Simulation summary

We ran diffusion Monte Carlo on cohesion (with LDA's fixed nodes) on geikielite (TiMgO$_{3}$) and found that its DMC cohesive energy is 5.99 eV/atom.